hexagonal Ta6CoAs2 (P-62m) | r2SCAN | abs. cross section per particle volume (small sphere in water, 400–700 nm): 12 μm²/μm³ | abs. cross section per particle volume (small sphere in water, 700–1350 nm): 4.4 μm²/μm³
cubic YScPdZn (F-43m) | r2SCAN | abs. cross section per particle volume (small sphere in water, 400–700 nm): 29 μm²/μm³ | abs. cross section per particle volume (small sphere in water, 700–1350 nm): 8.3 μm²/μm³
hexagonal Zr3Rh2Ga4 (P-6) | r2SCAN | abs. cross section per particle volume (small sphere in water, 400–700 nm): 13 μm²/μm³ | abs. cross section per particle volume (small sphere in water, 700–1350 nm): 3.6 μm²/μm³
tetragonal TmFe2Si2 (I4/mmm) | r2SCAN | abs. cross section per particle volume (small sphere in water, 400–700 nm): 17 μm²/μm³ | abs. cross section per particle volume (small sphere in water, 700–1350 nm): 6.5 μm²/μm³